Calculated properties

Within HISS, CsPS3 [Immm] is found to have a calculated maximum gap around the Fermi energy of 3.543 eV and a calculated highest occupied to lowest unoccupied eigenvalue gap of 3.543 eV.
Within GGA-PBEsol, a neutral Mn vacancy defect (14-fold site) in Mn4C [Pm-3m] (C-rich case, periodic cell with 40 atoms) (remark: doubtful: a reported test of magnetic order or of stability may not show what is said of it) is found to have a formation energy E_f of 1.7 eV.
MnB3 [C2/m] was studied in GGA-PBEsol, where its volume per atom equals 7 Å^3/atom.
the (010) K2AuAgO4 surface [Amm2] (t_film = 10.7 Å) was studied in LDA, where its valence band maximum below the vacuum level equals 4.0 eV.
K substituting for Ba (14-fold site) in Ba5Bi3 [P63/mcm] (1 in 20) was studied in r2SCAN+D3(BJ)-ATM, where its density of states within about 0.4 eV of the Fermi energy equals 0.361 states/eV per atom.
Ga3AlIn2Sb3As3 [P1] was studied in SCAN (remark: doubtful: it includes the strain energy of another functional's geometry), where its enthalpy of formation equals -0.2 eV per atom.
A substitutional Sc impurity at the Mo site in MoN [P3m1] (1 out of 18) was studied in OFR2 (remark: doubtful: it includes the strain energy of another functional's geometry), where its energy of substitution equals -3.5 eV.
A neutral Ru vacancy in CrRuFeGe [R3m] (32-atom cell) was studied in vdW-DF-C09 (remark: doubtful: the moment doesn't fit the electron count, so bands are partly filled on this k-mesh), where its net spin magnetic moment per cell equals 0.596 μB and its maximum spin magnetic moment on a single atom equals 2.121 μB.
Within rMS-RPBEl, a thin (10-10)-oriented layer of LaPtPdIn (approximately 8 Å thick, with Lu on the outermost La sites) is found to have a density of states within about 0.2 eV of the Fermi energy of 0.578 states/eV per atom.
A neutral Cu vacancy defect (next to 5 Al, 6 Cu and 1 Ga) in Cu7GaAl4 [P-1] (24-atom supercell) was studied in TM, where its density of states within about 0.4 eV of the Fermi energy equals 0.239 states/eV per atom.
Within rev-vdW-DF2, ordered GaTe0.5S0.5 [P-3m1] is found to have a volume per atom of 26 Å^3/atom.
Ir3Si [I4/mcm] was studied in r²SCAN, where its density of states within about 0.4 eV of the Fermi energy equals 0.539 states/eV per atom.
the (110) half-Heusler MgCuSb surface (t_film = 10.9 Å) was studied in r²SCAN, where its E_surf equals 0.8 J m-2.
Within r²SCAN, a substitutional Hf impurity at the Sc site in MgScNiCu [F-43m] (1 out of 8) is found to have an a of 6.256 Å, a ⟨d⟩ from the doped site to its 8 NNs of 2.673 Å and a relative change in mean atomic volume of -0.132 %.
Within r²SCAN, a neutral Sr vacancy defect (site 2 of 2) in Sr3Al2MoO9 [P-3m1] (45-atom supercell) is found to have an average nearest-neighbor outward relaxation at the defect site of 0.034 Å and a maximum atomic displacement in the host lattice of 0.087 Å.
A neutral In vacancy (5-fold site) in Cd2In2O5 [R3m] (36-atom cell) was studied in DD-r2SCANH (remark: doubtful: the k-mesh, or the interpolation on it, may be too coarse), where its calculated maximum gap around the Fermi energy equals 0.566 eV and its calculated highest occupied to lowest unoccupied eigenvalue gap equals 0.566 eV.
A substitutional P impurity at the N site (next to 6 Al) in ordered In0.375Ga0.125Al0.5N [R-3m] (12.5% P-doped) was studied in HSE06 (remark: doubtful: the cell isn't fully relaxed), where its calculated highest occupied to lowest unoccupied eigenvalue gap equals 0.000 eV.
Within r²SCAN, the (11-20) B5SbAs4 surface [R3m] (t_film = 3.4 Å) is found to have a CBM depth below vacuum of 4.1 eV.
SrCaZnP2 [Cmc21] was studied in MACE-MPA-0+D3(BJ) (machine-learned potential), where its lowest optical phonon frequency at Γ (imaginary shown as negative) equals 86.87 1/cm.
A substitutional Cu impurity at the Ni site in MoPtNi4 [F-43m] (1 out of 16) was studied in HSE06, where its energy of substitution equals 0.0 eV.
A substitutional La impurity at the Ba site in Ba2Ti5O9 [P4/mmm] (1 out of 4) was studied in GGA-PBEsol, where its density of states within about 0.4 eV of the Fermi energy equals 0.314 states/eV per atom.
Within HSE06, the (100) CaFeNiAs2 surface [I-4m2] (t_film = 7.9 Å) (remark: not the ground state) is found to have a work function Φ of 4.4 eV.
Within r2SCAN+rVV10, a substitutional P impurity at the S site (site 4 of 8) in Ta2WSnS8 [P1] (1 out of 16) is found to have a density of states within about 0.4 eV of the Fermi energy of 0.285 states/eV per atom.
ordered Pt3Al0.5In0.5 [Fm-3m] was studied in r²SCAN, where its density of states within about 0.4 eV of the Fermi energy equals 0.615 states/eV per atom, its G_VRH equals 84.47 GPa, its Hill-averaged Young's modulus equals 226.1 GPa, its elastic constant C11 equals 317.6 GPa, its elastic constant C12 equals 190.4 GPa and its elastic constant C44 equals 102.1 GPa.
A neutral B interstitial in Hf5IrNi2 [Fmmm] (32-atom cell) was studied in GGA-PBEsol, where its density of states within about 0.4 eV of the Fermi energy equals 0.913 states/eV per atom.
the (110) Ti2WAl surface [Fm-3m] (t_film = 6.7 Å) was studied in AM05, where its density of states within about 0.2 eV of the Fermi energy equals 1.108 states/eV per atom.
Within r²SCAN, the (100) HfCu2Si2 surface [I4/mmm] (t_film = 7.4 Å) is found to have an E_surf of 1.9 J m-2.
A neutral N interstitial in BaPtPd2Ga4 [R-3m] (32-atom cell, from the pure elements) was studied in GGA-PBEsol, where its formation energy E_f equals 0.9 eV.
A substitutional S impurity at the Br site (site 1 of 3) in CsInBr3 [P-1] (1 out of 18) was studied in GGA-PBEsol, where its relative change in mean atomic volume equals 0.406 %.
Within r2SCAN+rVV10, the (110) surface of Ti4MnRh3 [P4/mmm] (10.5 Å film) is found to have a density of states within about 0.2 eV of the Fermi energy of 0.786 states/eV per atom.
Within r²SCAN, a substitutional B impurity at the N site in Sr4In2N [I41/amd] (1 out of 4) (remark: doubtful: a missing or small moment may come from starting with too little spin, or none) is found to have a density of states within about 0.4 eV of the Fermi energy of 0.624 states/eV per atom.
Ni5Pt3Sn8 [C2/m] was studied in HSE06 (remark: doubtful: it includes the strain energy of another functional's geometry), where its excess enthalpy over a mechanical mixture of P63/mmc PtSn and P63/mmc NiSn equals -9.495 meV/atom.